DFT results

One Ar atom in amorphous-phase Si4O5N2 (most favorable site in one cell, center to nearest glass atom 2.66 Å before insertion, shortest contact after insertion 2.81 Å for Ar–O) was studied in PBE0-D3(BJ) on r2SCAN+rVV10 geometries (remark: not checked against measurements; a learned potential made the glass), where its solution energy (from the free gas, negative if bound) equals 0.04 eV. An O atom (bonded to 1 Ga and 3 Zn; 3.66 Å from the defect) at an O vacancy holding two H (charge 0; as two H on metals; the missing O was bonded to 1 Ga and 2 Zn; nearest metals Zn at 1.7 Å, Ga at 2.2 Å, Zn at 2.6 Å, Zn at 3.3 Å and Ga at 3.7 Å) in amorphous InGaZnO4 of low density (5.53 g/cm³) was studied in LAK on r2SCAN geometries (remark: such values missed their lab check; a learned potential made the glass; includes a lasting rearrangement of the glass), where its quadrupole coupling C_Q of ¹⁷O equals 2.01 MHz. the N-transfer step from adsorbed CH2N to the Ru(0001) surface, CH2N* → CH2* + N* was studied in rev-vdW-DF2 (remark: not checked against measurements), where its reaction energy (each species adsorbed separately) equals -0.39 eV. Within transition-state theory on HSE06-D3(BJ)//r2SCAN+rVV10, bis(ethylcyclopentadienyl)ruthenium adsorbed on Cu2O(100) with 5.6 bridging OH per nm² (a model of copper's native oxide) (1.43 nm² cell) (remark: not checked against measurements) is found to have a Arrhenius activation energy of molecular desorption (250 °C) of 1.15 eV, a log10 of the rate constant of molecular desorption in s⁻¹ (150 °C) of 4.0, a log10 of the rate constant of molecular desorption in s⁻¹ (250 °C) of 6.6, a log10 of the rate constant of molecular desorption in s⁻¹ (350 °C) of 8.4 and a log10 of the rate constant of molecular desorption in s⁻¹ (450 °C) of 9.6. Within r2SCAN+rVV10, substrate-free 1L 2H-MoTe2 with one Ru adatom (remark: the same atoms are lower as another defect; not checked against measurements) is found to have a binding energy of the free neutral atom to the sheet (positive if bound) of 2.71 eV. an extra Ru atom in amorphous SiO2 with one OH group to six Si (mean over cells' lowest sites) was studied in DD-PBE0 on r2SCAN geometries (remark: not checked against measurements; the glass is a bond-switching model), where its transition level above valence band (+3/+2) equals 1.45 eV and its transition level above valence band (0/-1) equals 7.92 eV. Within r2SCAN+rVV10, 2,2,6,6-tetramethyl-3,5-heptanedione (enol) adsorbed on bare β-Mo2N(001) (coverage 0.69 per nm², intact) (remark: the surface is metastable, as it has a lower form) is found to have a deformation energy of the surface of 0.84 eV, a deformation energy of the adsorbate of 3.37 eV, an interaction energy of the deformed adsorbate and surface of -7.46 eV and a nonlocal dispersion term of the adsorption energy of -1.18 eV. Within r2SCAN on HSE06 geometries, O in an interstitial position neighboring O in an interstitial position in β-silicon nitride (P63/m, hexagonal) (charge -1, spin 1/2, about C1 symmetry, nucleus: Si with 4 N at 1.72 to 1.74 Å, 2.61 Å from the atom with the most spin) is found to have a net spin on the atom (in its Voronoi cell) of 0.023 electrons. SiH2F_ad → SiH2_ad + F_ad on IrSi (011) (Si-terminated, axes b < a < c) was studied in RPBE//rev-vdW-DF2 (remark: the saddle has no imaginary mode on a rigid slab), where its activation barrier from the adsorbed reactant equals 0.43 eV. an isolated He⁰–Te⁰ atom pair (ΔE = E_pair − ΣE_atom, lowest electronic state identified) was studied in scalar-relativistic CCSD(T) (remark: not checked against measurements), where its interaction energy (0.8 Å apart) equals 57.77 eV, its interaction energy (0.9 Å apart) equals 35.86 eV, its interaction energy (1 Å apart) equals 22.37 eV, its interaction energy (1.1 Å apart) equals 14.10 eV, its interaction energy (1.2 Å apart) equals 9.054 eV and its interaction energy (1.3 Å apart) equals 5.975 eV. The reaction GeH4 → GeH3* + H* on bare Ge(100), with buckled dimers (p(2×2)) (1.28 nm² cell) was studied in rev-vdW-DF2//r2SCAN+rVV10 (remark: r2SCAN+rVV10 missed its lab check on barriers; a lower path may exist), where its activation barrier (from the adsorbed state) equals 0.59 eV and its transition-state energy (relative to the separated reactants) equals 0.30 eV. dissociative electron attachment to gas-phase ZnCl2 yielding ZnCl⁻ + Cl was studied in r2SCAN-D4//ωB97X-D3(BJ) (remark: not checked against measurements), where its thermochemical threshold energy at 0 K equals 2.32 eV. Within ωB97M-V//r2SCAN+rVV10, the reaction O-H* + MoO2Cl2 → O-MoO2Cl* + HCl at a full inhibitor layer of butylphosphonic acid (bound by BuPO3H2 + OH* → PC4H10O3* + H2O; 0.7 per nm²) on methylated amorphous SiO2 with 2.8 Si-CH3/nm² and 1.4 OH/nm² (model of SiOCH) (lateral cell area: 1.45 nm²) (remark: not checked against measurements; one patch of a glass that a learned potential made; the slab may have a lower form) is found to have a reaction energy (from the separated reactants to the adsorbed products) of 0.21 eV. An O atom (neighbours Ga at 1.82 Å (which has 4 O), Zn at 2.01 Å (4 O), In at 2.08 Å (4 O); 2.77 Å from the defect) at an O vacancy (charge +2; the missing O was bonded to 1 Ga and 3 Zn; nearest metals Ga at 2.1 Å, Zn at 2.2 Å, Zn at 2.3 Å, Zn at 2.7 Å and Zn at 3.2 Å) in a-InGaZnO (In:Ga:Zn = 2:1:2) (broadening width 1 eV, energies corrected to reproduce the experimental peak in ZnO) was studied in r2SCAN with a full core hole (remark: not checked against measurements; a learned potential made the glass; includes a lasting rearrangement of the glass), where its peak cross-section of the O K-edge absorption (1st of 3 peaks) equals 0.83 Mb, its peak cross-section of the O K-edge absorption (2nd of 3 peaks) equals 0.86 Mb and its peak cross-section of the O K-edge absorption (3rd of 3 peaks) equals 0.46 Mb. antipolar orthorhombic (Pbca) HfO2 with N on 6.25% of the anion sites and compensating vacancies on 3.12% of the O sites (stress-free, Hf32O58N4 cell) was studied in LDA (remark: not checked against measurements), where its energy relative to the polar Pca21 phase equals -0.5 meV per formula unit. Within PBEsol, the band of the Mo-Cl stretch of Cl bonded to Mo (mixed with the skeletal bend at Mo bonded to Cl, two O and Si; one mode per cell) at the reacting site after the step Si-H* + MoO2Cl2 → Si-MoO2Cl* + HCl on H-terminated Si(111) (one H per surface Si atom) (lateral cell size 1.2 nm²) (remark: the product may have lower forms) is found to have a mean length of the stretching bonds of 2.247 Å. A C atom (bonded to 3 H and C; C-C 1.47 Å) of intact adsorbed acetylacetone (enol) on pristine α-Al2O3(0001) (coverage 0.73 × 10¹⁴ cm⁻²) was studied in PBEsol ΔSCF on r2SCAN+rVV10 geometries (remark: at best metastable, as a reacted form is lower), where its core-level C 1s binding energy (from the vacuum level of the adsorbate-free surface, calibrated to one measured line) equals 291.02 eV. an unsupported 6-cation-layer (001) slab cleaved from ferroelectric o-ZrO2 (Pca21) (polar axis [001], 1 HF added to each side of the 27 Å² surface cell, positive and negative refer to the as-cut polarization) was studied in LDA on r2SCAN+rVV10 geometries (remark: not checked against measurements; the film left that phase as it relaxed, and what it became depends on the search; sensitive to the arrangement of H), where its vacuum level at the polarization's positive face minus that at its negative face equals -0.19 eV. MoCl4 adsorbed on Mo(110) with a precoverage of 7.1 CH3 nm⁻² (simulation cell of 1.12 nm² in the surface plane) was studied in r2SCAN+rVV10//rev-vdW-DF2 (remark: the same calculation in rev-vdW-DF2 missed its lab check on clean surfaces), where its adsorption energy (negative if bound) equals -2.42 eV. The reaction MoCl4* + H2 → MoHCl3* + HCl on wurtzite CoO(0001) with 5.7 bridging OH per nm² (a model of cobalt's native oxide), carrying the product of MoCl5 → MoCl4* + Cl* (lateral cell area: 1.40 nm²) was studied in HSE06-D3(BJ)//r2SCAN+rVV10 (remark: not checked against measurements; a lower path may exist; a spin crossing wasn't calculated; the precursor's own reaction is doubtful), where its activation barrier (from the adsorbed state) equals 0.42 eV and its transition-state energy (relative to the separated reactants) equals 0.54 eV. the transition state of the gas-phase ligand exchange Ni(CH2CHCH2)Cp + Al(CH3)3 → Ni(CH3)Cp + Al(CH2CHCH2)(CH3)2 (singlet channel, step 1 out of 2) was studied in ωB97X-D3(BJ) (remark: spin-contaminated), where its Al-C distance (bond that the reaction forms) equals 2.28 Å and its Al-C Mayer bond order (bond that the reaction forms) equals 0.42. gaseous TiF3(NH2) (name: amidotrifluorotitanium) was studied in ωB97X-D3(BJ), where its Hirshfeld charge on the Ti atom equals 0.76 e, its Hirshfeld charge on each F atom equals -0.23 e and its Hirshfeld charge on the amido ligand equals -0.06 e. Within rev-vdW-DF2, CH2C(O)CHCHCHC* on Rh(211) is found to have a net Bader charge on the adsorbate of -0.86 e, a work function change on adsorption (one adsorbate per 1.07 nm²) of -0.31 eV and a highest harmonic wavenumber of the adsorbate of 3099 cm-1. Within ωB97M-V//ωB97X-D3(BJ), gaseous InClI2 (name: chlorodiiodoindium) (remark: not checked against measurements; probably a little low, as the bonds to iodine come out too short) is found to have a vertical electron affinity of 1.15 eV and an anion vertical detachment energy of 3.24 eV. polar o-HfO2 with 6.25% of the cations replaced by In and 1.56% of the O sites left vacant as compensation (0 GPa, Hf30In2O63 quasirandom supercell, single configuration, single domain, 1-axis on the long axis, 3-axis on the polarization vector as defined from cubic fluorite) was studied in PBEsol (remark: not checked against measurements), where its piezoelectric constant d33 equals -1.6 pm/V, its piezoelectric constant d31 equals -2.5 pm/V, its piezoelectric constant d32 equals -1.5 pm/V, its piezoelectric constant d15 equals -1.7 pm/V, its piezoelectric constant d24 equals 7.5 pm/V and its piezoelectric constant d33,f of a clamped film (along c) equals -2.95 pm/V. Within r2SCAN-D4//ωB97X-D3(BJ), a reaction intermediate of WCl5 + AlI3 → WCl4I + AlClI2 (ligand exchange, gas phase) (doublet, with both the old and the new bonds) (remark: not checked against measurements; strong spin-orbit coupling is left out) is found to have an enthalpy at 298 K relative to the separated reactants of -91.5 kJ/mol. wurtzite AlN co-doped with Ga (16.7% of cation sites) and Lu (16.7% of cation sites) (zero pressure, one Al32Ga8Lu8N48 SQS) was studied in r2SCAN+rVV10 (remark: not checked against measurements), where its lattice constant a equals 3.218 Å and its lattice constant c equals 5.090 Å. the elementary step Sc(CH3CH(CH2)CH3)I2* + H* → ScI2* + CH3CH(CH3)CH3* over Al3Sc(111) with mixed Al/Sc termination was studied in r2SCAN+rVV10//rev-vdW-DF2 (remark: the same calculation in rev-vdW-DF2 missed its lab check; the saddle is only one stage's, and another may be higher; DFT didn't follow the whole path), where its activation barrier from the separately adsorbed reactants equals 0.84 eV. the transition state in the aqueous cleavage of the Ge-H bond of GeH(GeH3)2-H (a cluster model of germanium) by water (helped by NH3) (3 further explicit waters, etchant at 1 mol/L, direct path with no adduct; at this point: Ge-O forms, Ge-H breaks and H transfer) was studied in B3LYP-D4/C-PCM, where its Ge-H distance (bond to the leaving group) equals 2.021 Å, its magnitude of the imaginary frequency equals 1285 cm-1, its Ge-O distance (forming bond) equals 1.982 Å and its angle between the forming bond and the bond to the leaving group equals 174 degrees. Within PBE0-D3(BJ), gaseous TiI4 is found to have a Ti-I distance (centre to ligand) of 2.528 Å, an intrinsic atomic orbital charge on the central Ti of 0.85 e and a Bader charge on the central Ti of 1.71 e. Within optB88-vdW//rev-vdW-DF2, the reaction NiCl* → Ni* + Cl* on Si-terminated NiSi2(111) (remark: the same calculation in rev-vdW-DF2 missed its lab check) is found to have an activation barrier from the adsorbed reactant of 1.00 eV. Within HSE06 on r2SCAN geometries, an O atom (bonded to 3 Ga; 2.55 Å from the defect) at interstitial H (charge -1; as H on metal; nearest metals Ga at 1.6 Å, Ga at 2.0 Å, Ga at 2.8 Å, In at 3.2 Å and In at 3.2 Å) in amorphous indium-gallium oxide (1:1 In:Ga) (remark: such values missed their lab check; a learned potential made the glass; usually not the lowest form at this charge) is found to have a quadrupole coupling C_Q of ¹⁷O of 4.56 MHz.